We ran HSE06-D3(BJ)//r2SCAN+rVV10 on the etch step (*N)2(*NH)Si(OCH3) + HF(g) + H2O(g) → (*N)2(*NH)SiF + CH3OH(g) + H2O(g) (HF replacing OCH3, with H2O as the proton's relay) on β-Si3N4(0001) with 6.0 NH2 and 6.0 NH per nm² (1.50 nm² cell) (remark: not checked against measurements; a proton is already shared or passed in the adsorbed state) and found that its co-adsorption energy of the two reactant molecules (negative if bound) is -1.32 eV.
When the etch step (*O)2Si(OH)2 + HCl(g) + H2O(g) → (*O)2SiCl(OH) + H2O(g) + H2O(g) (HCl replacing OH, with H2O as the proton's relay) on α-quartz SiO2(0001) with 9.7 geminal OH groups per nm² (1.44 nm² cell) is calculated with HSE06-D3(BJ)//r2SCAN+rVV10 (remark: not checked against measurements; a proton is already shared or passed in the adsorbed state), the co-adsorption energy of both molecules before reaction (negative if bound) is -0.94 eV.